First-principles data

compound & case & theory & remark & core-level Zn 2p3/2 binding energy (from the vacuum level of the adsorbate-free surface, calibrated to one measured line) [eV] \\
\hline
hydroxylated wurtzite ZnO(0001), with 5.6 bridging OH per nm² & surface Zn atom (bonded to 4 O; 1.1 Å below the adsorbate-free surface's top heavy atom) beside the adsorbed product of the step OH* + tBuOH → OtBu* + H2O, coverage 0.92 per nm² & PBEsol ΔSCF on r²SCAN+rVV10 geometries & the slab has an unscreened polarization field; the slab's own field lowers the top's lines by roughly 0.2 eV against the substrate's; its calibration, in a metal, may not carry over; the product may have lower forms & 1024.44 \\